Computed values

tetragonal O3SrTi, Pd-for-Ti substitution, charge -2, spin 1, about Ci symmetry, nucleus: O with 1 Ti at 1.80 Å, 1 Pd at 2.12 Å and 4 Sr at 2.64 to 2.89 Å, 2.12 Å from the atom with the most spin, mean of 6 alike
functional: HSE06
remark: some of the distortion may be the host's own
principal component of A(¹⁷O) with the smallest absolute value: -37.3 MHz
¹⁷O HFC principal value A_ii (second largest in magnitude): -37.4 MHz
oxygen-17 hyperfine interaction tensor eigenvalue farthest from zero: -56.5 MHz
core correction A_1c to the ¹⁷O Fermi-contact hyperfine coupling: 4.75 MHz

HfSiO4 (I41/amd), Y on Hf's site, charge 0, spin 1/2, about C1 symmetry, nucleus: O with 1 Si at 1.60 Å, 1 Hf at 2.14 Å and 1 Y at 2.36 Å, 2.45 Å from the atom with the most spin
functional: HSE06
remark: the defect's images may have set the spin's place
principal component of A(¹⁷O) with the smallest absolute value: 9.25 MHz
¹⁷O HFC principal value A_ii (second largest in magnitude): 9.41 MHz
oxygen-17 hyperfine interaction tensor eigenvalue farthest from zero: -30.2 MHz
core correction A_1c to the ¹⁷O Fermi-contact hyperfine coupling: 11.0 MHz

HfO4Zr (#7), C-for-O substitution adjacent to a Sc-for-Hf substitution, polar orthorhombic phase, Hf and Zr in alternate (001) planes, charge 0, spin 1/2, on the O site with 2 Hf and 1 Zr at a mean 2.11 Å, about C1 symmetry, nucleus: O with 1 C at 1.39 Å, 1 Sc at 2.05 Å and 1 Zr at 2.12 Å, 1.39 Å from the atom with the most spin
functional: HSE06
remark: this charge is never the stable one
principal component of A(¹⁷O) with the smallest absolute value: 7.85 MHz
¹⁷O HFC principal value A_ii (second largest in magnitude): 9.50 MHz
oxygen-17 hyperfine interaction tensor eigenvalue farthest from zero: -68.1 MHz
core correction A_1c to the ¹⁷O Fermi-contact hyperfine coupling: 21.2 MHz

monoclinic HfO2, Sn-for-Hf substitution adjacent to a Ta-for-Hf substitution, charge 0, spin 1/2, about C1 symmetry, nucleus: O with 2 Hf at 2.03 to 2.10 Å and 1 Sn at 2.05 Å, 2.05 Å from the atom with the most spin
functional: HSE06
remark: this charge is never the stable one
principal component of A(¹⁷O) with the smallest absolute value: -52.0 MHz
¹⁷O HFC principal value A_ii (second largest in magnitude): -52.1 MHz
oxygen-17 hyperfine interaction tensor eigenvalue farthest from zero: -78.8 MHz
core correction A_1c to the ¹⁷O Fermi-contact hyperfine coupling: 6.47 MHz

rutile GeO2 (P42/mnm), Cr on Ge's site, charge +1, spin 1/2, about D2h symmetry, nucleus: O with 1 Cr at 1.88 Å and 2 Ge at 1.91 Å, 1.88 Å from the atom with the most spin, mean of 2 alike
functional: HSE06
principal component of A(¹⁷O) with the smallest absolute value: -1.43 MHz
¹⁷O HFC principal value A_ii (second largest in magnitude): 4.10 MHz
oxygen-17 hyperfine interaction tensor eigenvalue farthest from zero: 6.42 MHz
core correction A_1c to the ¹⁷O Fermi-contact hyperfine coupling: -4.89 MHz

monoclinic ZrO2 (P21/c), La on Zr's site next to a vacancy of O, charge 0, spin 1/2, on the O site with 3 Zr at a mean 2.09 Å, about C1 symmetry, nucleus: O with 4 Zr at 2.15 to 2.33 Å, 2.15 Å from the atom with the most spin
functional: HSE06
principal component of A(¹⁷O) with the smallest absolute value: -4.78 MHz
¹⁷O HFC principal value A_ii (second largest in magnitude): -5.17 MHz
oxygen-17 hyperfine interaction tensor eigenvalue farthest from zero: -18.9 MHz
core correction A_1c to the ¹⁷O Fermi-contact hyperfine coupling: 2.52 MHz

A-La2O3, Al-for-La substitution adjacent to a Zr-for-La substitution, charge 0, spin 1/2, about Cs symmetry, nucleus: O with 1 Al at 1.78 Å, 1 Zr at 2.34 Å and 2 La at 2.51 Å, 2.34 Å from the atom with the most spin
functional: HSE06
remark: this charge is never the stable one
principal component of A(¹⁷O) with the smallest absolute value: -10.8 MHz
¹⁷O HFC principal value A_ii (second largest in magnitude): -10.9 MHz
oxygen-17 hyperfine interaction tensor eigenvalue farthest from zero: -18.3 MHz
core correction A_1c to the ¹⁷O Fermi-contact hyperfine coupling: 1.19 MHz

bixbyite In2O3 (Ia-3), Ag on In's site, charge -1, spin 1/2, on the In site with 6 O at a mean 2.19 Å, about C2 symmetry, nucleus: O with 3 In at 2.13 to 2.18 Å and 1 Ag at 2.29 Å, 2.29 Å from the atom with the most spin, mean of 2 alike
functional: HSE06
principal component of A(¹⁷O) with the smallest absolute value: -18.6 MHz
¹⁷O HFC principal value A_ii (second largest in magnitude): -18.7 MHz
oxygen-17 hyperfine interaction tensor eigenvalue farthest from zero: -69.2 MHz
core correction A_1c to the ¹⁷O Fermi-contact hyperfine coupling: 14.3 MHz

alpha-Al2O3 (#167), Li-for-Al substitution, charge -1, spin 1/2, about C1 symmetry, nucleus: O with 3 Al at 1.80 to 1.86 Å and 1 Li at 2.23 Å, 2.69 Å from the atom with the most spin
functional: HSE06
principal component of A(¹⁷O) with the smallest absolute value: 0.75 MHz
¹⁷O HFC principal value A_ii (second largest in magnitude): 0.80 MHz
oxygen-17 hyperfine interaction tensor eigenvalue farthest from zero: -13.5 MHz
core correction A_1c to the ¹⁷O Fermi-contact hyperfine coupling: 3.63 MHz

monoclinic Ga2O3, Li-for-Ga substitution, charge 0, spin 1, on the Ga site with 4 O at a mean 1.84 Å, about C1 symmetry, nucleus: O with 1 Li at 1.97 Å and 2 Ga at 2.02 Å, with the most spin
functional: HSE06
principal component of A(¹⁷O) with the smallest absolute value: 42.1 MHz
¹⁷O HFC principal value A_ii (second largest in magnitude): 43.6 MHz
oxygen-17 hyperfine interaction tensor eigenvalue farthest from zero: -158 MHz
core correction A_1c to the ¹⁷O Fermi-contact hyperfine coupling: 57.6 MHz

ZrSiO4 (I41/amd), N on O's site next to P on Si's site, charge -1, spin 1/2, about C1 symmetry, nucleus: O with 1 Si at 1.61 Å and 2 Zr at 2.19 to 2.22 Å, 2.22 Å from the atom with the most spin
functional: HSE06
remark: this charge is never the stable one
principal component of A(¹⁷O) with the smallest absolute value: 2.89 MHz
¹⁷O HFC principal value A_ii (second largest in magnitude): 7.79 MHz
oxygen-17 hyperfine interaction tensor eigenvalue farthest from zero: 8.24 MHz
core correction A_1c to the ¹⁷O Fermi-contact hyperfine coupling: 0.52 MHz

rutile O2Ti, Ru-for-Ti substitution, charge 0, spin 1, about D2h symmetry, nucleus: O with 2 Ti at 1.91 to 1.97 Å and 1 Ru at 2.00 Å, 2.0 Å from the atom with the most spin, mean of 4 alike
functional: HSE06
principal component of A(¹⁷O) with the smallest absolute value: 2.37 MHz
¹⁷O HFC principal value A_ii (second largest in magnitude): 4.01 MHz
oxygen-17 hyperfine interaction tensor eigenvalue farthest from zero: -11.1 MHz
core correction A_1c to the ¹⁷O Fermi-contact hyperfine coupling: 2.76 MHz

B1 MgO, Sc-for-Mg substitution adjacent to a Mg-site vacancy, charge +2, spin 3/2, about C2v symmetry, nucleus: O with 6 Mg at 2.08 to 2.13 Å, 2.95 Å from the atom with the most spin, mean of 4 alike
functional: HSE06
principal component of A(¹⁷O) with the smallest absolute value: 0.99 MHz
¹⁷O HFC principal value A_ii (second largest in magnitude): 1.03 MHz
oxygen-17 hyperfine interaction tensor eigenvalue farthest from zero: -3.19 MHz
core correction A_1c to the ¹⁷O Fermi-contact hyperfine coupling: 1.10 MHz

InGaZnO4 (P2/m), Li on Zn's site next to W on In's site, Ga and Zn ordered in rows, charge +1, spin 1/2, on the In site with 6 O at a mean 2.19 Å, about C1 symmetry, nucleus: O with 1 W at 2.00 Å, 1 Zn at 2.06 Å and 2 In at 2.22 to 2.24 Å, 2.0 Å from the atom with the most spin
functional: HSE06
remark: sensitive to the k-mesh
principal component of A(¹⁷O) with the smallest absolute value: 3.07 MHz
¹⁷O HFC principal value A_ii (second largest in magnitude): 3.21 MHz
oxygen-17 hyperfine interaction tensor eigenvalue farthest from zero: -15.2 MHz
core correction A_1c to the ¹⁷O Fermi-contact hyperfine coupling: 2.78 MHz

α-quartz SiO2 (P3221), P on Si's site next to S on O's site, charge 0, spin 1/2, about C1 symmetry, nucleus: O with 1 P at 1.63 Å and 1 Si at 1.64 Å, 1.63 Å from the atom with the most spin
functional: HSE06
remark: this charge is never the stable one
principal component of A(¹⁷O) with the smallest absolute value: -63.3 MHz
¹⁷O HFC principal value A_ii (second largest in magnitude): -65.4 MHz
oxygen-17 hyperfine interaction tensor eigenvalue farthest from zero: -142 MHz
core correction A_1c to the ¹⁷O Fermi-contact hyperfine coupling: 19.9 MHz

rutile SnO2 (P42/mnm), N on O's site next to Zn on Sn's site, charge +2, spin 1/2, about C1 symmetry, nucleus: O with 1 N at 1.36 Å and 2 Sn at 2.21 to 2.26 Å, 1.36 Å from the atom with the most spin
functional: HSE06
principal component of A(¹⁷O) with the smallest absolute value: 6.70 MHz
¹⁷O HFC principal value A_ii (second largest in magnitude): 8.92 MHz
oxygen-17 hyperfine interaction tensor eigenvalue farthest from zero: -38.5 MHz
core correction A_1c to the ¹⁷O Fermi-contact hyperfine coupling: 10.1 MHz